Calculated properties

1. Pt4Zn7Ga (P-1, triclinic): r2SCAN nearest-neighbour Pt–Ga distance 2.44 Å, nearest-neighbour Zn–Ga distance 2.47 Å, nearest-neighbour Pt–Zn distance 2.50 Å, distance between nearest zinc atoms 2.53 Å
2. BaScSe2 (R-3m, rhombohedral): r2SCAN+rVV10 nearest-neighbour Sc–Se distance 2.78 Å, nearest-neighbour Ba–Se distance 3.21 Å
3. LaCoIn (Pnma, orthorhombic): r2SCAN nearest-neighbour Co–In distance 2.77 Å, nearest-neighbour La–Co distance 3.05 Å
4. LiCeCu2P2 (P-3m1, trigonal): r2SCAN nearest-neighbour Cu–P distance 2.37 Å, nearest-neighbour Li–Cu distance 2.55 Å, nearest-neighbour Ce–P distance 2.97 Å
5. Ti8Co3Al4 (P-4m2, tetragonal): r2SCAN nearest-neighbour Ti–Co distance 2.38 Å, nearest-neighbour Co–Al distance 2.51 Å, nearest-neighbour Ti–Al distance 2.76 Å
6. CaTmCuSe2S (Cmcm, orthorhombic): r2SCAN nearest-neighbour Cu–S distance 2.36 Å, nearest-neighbour Cu–Se distance 2.44 Å, nearest-neighbour Tm–S distance 2.74 Å, nearest-neighbour Ca–S distance 2.88 Å
7. Ca2Ni3Zn2 (C2/m): r2SCAN distance between nearest nickel atoms 2.39 Å, nearest-neighbour Ni–Zn distance 2.50 Å, nearest-neighbour Ca–Ni distance 2.83 Å
8. Ba3Bi2 (I-42d, tetragonal): r2SCAN+rVV10 nearest-neighbour Ba–Bi distance 3.44 Å
9. Zn2(TeO3)F2 (Pnma, orthorhombic): r2SCAN nearest-neighbour Te–O distance 1.87 Å, nearest-neighbour Zn–O distance 2.01 Å, nearest-neighbour Zn–F distance 2.10 Å
10. Mg2In5 (I4/mmm, tetragonal): r2SCAN distance between nearest indium atoms 2.90 Å, nearest-neighbour Mg–In distance 3.12 Å
11. N2SeS2O2 (C2/c, monoclinic): r2SCAN+rVV10 nearest-neighbour S–O distance 1.47 Å, nearest-neighbour N–S distance 1.53 Å, nearest-neighbour N–Se distance 1.82 Å
12. ScZrRu2 (P4/mmm, tetragonal): r2SCAN nearest-neighbour Zr–Ru distance 2.78 Å, nearest-neighbour Sc–Ru distance 2.81 Å
13. Zn2IBr3 (Pmm2, orthorhombic): r2SCAN+rVV10 nearest-neighbour Zn–Br distance 2.42 Å, nearest-neighbour Zn–I distance 2.59 Å
14. Sc2MnInC (P4/mmm, tetragonal): r2SCAN nearest-neighbour Mn–C distance 2.02 Å, nearest-neighbour Sc–C distance 2.28 Å, nearest-neighbour Sc–In distance 3.05 Å
15. LaPdCuAu (R3m, rhombohedral): r2SCAN nearest-neighbour Pd–Cu distance 2.59 Å, nearest-neighbour Cu–Au distance 2.66 Å, nearest-neighbour La–Pd distance 3.12 Å
16. Co4Ge5 (P-4c2, tetragonal): r2SCAN nearest-neighbour Co–Ge distance 2.28 Å
17. Eu3BiHf4O14 (R-3m, rhombohedral): r2SCAN nearest-neighbour Hf–O distance 2.07 Å, nearest-neighbour Eu–O distance 2.29 Å, nearest-neighbour Bi–O distance 2.32 Å
18. Zr5MnSb2 (I4/mcm): r2SCAN distance between nearest manganese atoms 2.76 Å, distance between nearest zirconium atoms 2.76 Å, nearest-neighbour Zr–Mn distance 2.87 Å, nearest-neighbour Zr–Sb distance 2.92 Å
19. Sc6NiRh2 (Fmmm): r2SCAN nearest-neighbour Sc–Ni distance 2.77 Å, nearest-neighbour Sc–Rh distance 2.77 Å
20. MgInNpBr6 (P-31c, trigonal): r2SCAN+U nearest-neighbour Mg–Br distance 2.69 Å, nearest-neighbour Np–Br distance 2.92 Å, nearest-neighbour In–Br distance 3.31 Å
21. Rb3CePu2Te6 (C2/m): r2SCAN+rVV10 nearest-neighbour Pu–Te distance 3.17 Å, nearest-neighbour Ce–Te distance 3.20 Å, nearest-neighbour Rb–Te distance 3.62 Å
22. MgHfO3 (Cmcm): r2SCAN nearest-neighbour Mg–O distance 2.03 Å, nearest-neighbour Hf–O distance 2.05 Å
23. TiNbMnRh (P4mm): r2SCAN nearest-neighbour Ti–Rh distance 2.61 Å, nearest-neighbour Ti–Mn distance 2.66 Å, nearest-neighbour Nb–Mn distance 2.82 Å
24. CaAuCdIn (Cmc2_1, orthorhombic): r2SCAN nearest-neighbour Au–In distance 2.82 Å, nearest-neighbour Au–Cd distance 2.84 Å, nearest-neighbour Ca–Au distance 3.03 Å